Calculated properties

r²SCAN on r²SCAN+rVV10 geometries run on (0001) face of beta-Si3N4 with surface densities of 6.0 nm⁻² F and 6.0 nm⁻² NH, F atom (bonded to Hf; one of 4 alike) of intact adsorbed HfF4, adsorbed at a surface density of 0.67 × 10¹⁴ per cm² finished: Bader effective charge of fluorine in the ground state = -0.69 e, final-state Bader charge of F, including the core-hole charge = 0.06 e, increase in the adsorbate's Bader electron population with the core hole (an overestimate of the charge transfer) = 0.05, spread of the F 1s initial-state shifts across like atoms (highest minus lowest) = 0.23 eV
r²SCAN on r²SCAN+rVV10 geometries run on F-terminated amorphous HfO2 (6.7 F nm⁻²), surface F atom (bonded to Hf; accepting an H bond from N; 1.7 Å below the adsorbate-free surface's top heavy atom) beside intact adsorbed HNMe2, adsorbed at a surface density of 0.84 × 10¹⁴ per cm² (remark: one small patch, and a learned potential made the glass; the surface is metastable, as it has a lower form; a bond of the surface opens) finished: Bader effective charge of fluorine in the ground state = -0.75 e, final-state Bader charge of F, including the core-hole charge = 0.02 e
r²SCAN on r²SCAN+rVV10 geometries run on hydroxylated hexagonal La2O3(0001), with 10.0 OH per nm², F atom (bonded to La of the surface; accepting 3 H bonds from O) of reacted F2 (split into 2 × F (on La)), coverage 0.83 per nm² (remark: one of several forms of this termination; the surface is metastable, as it has a lower form; other products may be lower) finished: Bader effective charge of fluorine in the ground state = -0.81 e